DFT results

| Compound | Symmetry | System | Functional | Remark | Result |
|---|---|---|---|---|---|
| InGa5N2As4 | Pm | Se substituting for As (site 3 of 4), 1 in 8 | PBEsol+D3(BJ) | doubtful: it includes the strain energy of another functional's geometry | energy of substitution -0.4 eV |
| Y8GeAs3Te3 | R-3m | neutral N interstitial, 30-atom cell, from the pure elements | r²SCAN+SOC | doubtful: it includes the strain energy of another functional's geometry | defect formation enthalpy ΔHf -1.9 eV |